{"formula": "M'-type O4TaY", "xc": "r2SCAN", "lowest Γ-point phonon frequency excluding acoustic modes (imaginary reported as negative) [cm⁻¹]": 119.6}
{"formula": "LaBi4AgS8", "sg": "R3m", "xc": "HSE06", "ΔEf [eV atom⁻¹]": -0.68}
{"formula": "Ge6HfTaTi", "sg": "P2, #3", "case": "at 1.5 GPa", "xc": "r2SCAN", "longest Ta bond length in the first coordination shell [angstrom]": 2.881, "volume change [%]": -1.050}
{"formula": "CdPSeTe2", "sg": "C2/m, #12", "xc": "TASK", "calculated Eg^dir [eV]": 1.714}
{"formula": "AgSScSe", "sg": "Cm, #8", "xc": "PBE0", "calculated Eg^dir [eV]": 3.150}
{"formula": "O3SnTi", "sg": "P2_1/m, #11", "case": "+1.2% biaxial strain in the (010) plane", "xc": "rVV10", "lowest Γ-point phonon frequency excluding acoustic modes (imaginary reported as negative) [cm⁻¹]": 51.45}
{"formula": "Cu2AlBSe4", "sg": "I-4", "case": "-1.5% uniaxial strain along [001]", "xc": "HSEsol", "calculated Eg^dir [eV]": 2.466, "strain energy Es [meV atom⁻¹]": 0.922, "uniaxial stress σ (positive in tension) [GPa]": -1.026}
{"formula": "Cl4Fr2I2Mn", "sg": "I4/mmm, #139", "case": "+1% biaxial strain in the (001) plane", "xc": "HSEsol", "magnetic moment per atom [μB/atom]": 0.33}